formula, space group, method, result
CdMgPt₂Al, "I4̄m2, tetragonal", HSE06, D(E) averaged from about 0.2 eV below to about 0.2 eV above E_F 0.178 states/eV per atom
CaZnSi, "P6₃/mmc, hexagonal", HISS, D(E) averaged from about 0.2 eV below to about 0.2 eV above E_F 0.078 states/eV per atom
Zr2VMo2, R-3m, SCAN+rVV10, D(E) averaged from about 0.2 eV below to about 0.2 eV above E_F 1.087 states/eV per atom
Ta₂W₃Mn, "R3̄m, rhombohedral", r²SCAN, D(E) averaged from about 0.2 eV below to about 0.2 eV above E_F 0.783 states/eV per atom; degree of spin polarisation around E_F 47.44 %; largest local magnetic moment (spin contribution) 2.813 Bohr magnetons